Computed values

a calculation of masses (PBEsol's bands fitted to HSE06's, with spin-orbit coupling) run on SSe2Zr in P2_1/m, carriers: electrons finished: minimum vertical separation between the two lowest conduction bands near the CBM (HSE06) = 0.14 eV, smallest HSE06 direct gap between the first and second conduction bands near the band edge (up to 5 eV) = 0.14 eV
a calculation of masses (PBEsol's bands fitted to HSE06's, with spin-orbit coupling only for holes) run on CaCl2CsI in Cmcm, carriers: both finished: minimum vertical separation between the two lowest conduction bands near the CBM (HSE06) = 0.21 eV, average hole effective mass (HSE06) = 1.11 m_e, smallest eigenvalue of the HSE06 hole effective mass tensor = 0.41 m_e, m*_DOS,h (HSE06) = 3.06 m_e, assured hole density-of-states effective mass (HSE06) = 3.06 m_e, HSE06 hole complexity factor = 4.6
a calculation of masses (PBEsol's bands fitted to HSE06's, without spin-orbit coupling) run on As2Cd4CsI3 in P-4m2, carriers: electrons finished: minimum vertical separation between the two lowest conduction bands near the CBM (HSE06) = 0.98 eV
a calculation of masses (PBEsol's bands fitted to HSE06's, without spin-orbit coupling) run on As2Br2Ca2Th in R-3m, carriers: electrons finished: minimum vertical separation between the two lowest conduction bands near the CBM (HSE06) = 1.62 eV, smallest HSE06 direct gap between the first and second conduction bands near the band edge (up to 5 eV) = 1.62 eV